DFT results

| crystal | symmetry | functional | result |
|---|---|---|---|
| tetragonal ScRuSn2 | P4/nmm | r2SCAN meta-GGA | density ρ 7.61 g cm⁻³; decomposition energy ΔE_d (compound minus competing phases) 76 meV/atom; E_coh 4.63 eV atom⁻¹; DOS at E_F 0.48 per eV per atom |
| tetragonal Ni2Ti3N3 | I4/mmm | DFT (PBEsol) | bulk modulus B 260 GPa |